crystal & symmetry & system & method & remark & result \\
\hline
MnTe & P63/mmc & - & PBEsol+SOC & not the ground state & magnetic moment 1.84 μB/atom \\
WMn$_{2}$AlB$_{4}$ (tungsten manganese aluminum boride) & Pmmm & - & HSE06 & doubtful & volume per atom 9.7 Å^3/atom \\
AuGaF$_{5}$ (gold gallium fluoride) & P4/n & - & HSE06+D3(BJ) & - & formation energy from the elements -1.73 eV per atom \\
zircon gadolinium vanadate & - & -0.75% isotropic strain within the (100) plane & PBEsol & - & largest single-site spin moment (m$_{max}$) 6.783 Bohr magnetons; strain energy 1.838 meV atom⁻¹; average of the two in-plane principal stresses (tension taken as positive) -2.561 GPa \\
In$_{5}$GaP$_{3}$Sb$_{3}$ & P3m1 & +2.4% strain applied along the [0001] axis & r2SCAN & - & strain averaged over the two transverse directions -0.499 % \\
Ga$_{6}$AsSb$_{5}$ & C222 & - & GW (G₀W₀@r²SCAN) & - & calculated band gap E$_{g}$ 0.90 eV \\
VMo$_{2}$Se$_{4}$Te$_{2}$ & P3m1 & - & TM & doubtful: it includes the strain energy of another functional's geometry & formation energy from the elements -0.59 eV per atom \\
Zn$_{3}$S$_{2}$Se & R3m & - & PBEsol & - & formation energy from the elements -0.76 eV per atom \\
AlGaTe2 & Cm & -1.5% biaxial strain in the (001) plane & HSE06+D3 & - & lattice parameter a 6.979 Å; unit-cell parameter b 12.09 Å; c-axis lattice parameter 9.019 Å; mass per unit volume 4.770 g/cm³; average nearest-neighbor distance 2.557 Å; minimum first-shell coordination distance d$_{min}$ of Ga 2.479 Å \\
Ba$_{4}$SnCl$_{10}$ (barium tin chloride) & I4/m & - & PBEsol & - & m$_{e}$* 1.68 m_0 \\
Cu3AgZn2Si2Se8 & C2 & - & PBEsol & - & formation energy from the elements -0.36 eV per atom \\
SrMg$_{2}$InGe (strontium magnesium indium germanide) & I4mm & - & PBEsol & - & mean density of states in a window of roughly ±0.2 eV centred on E$_{F}$ 0.277 states/eV per atom \\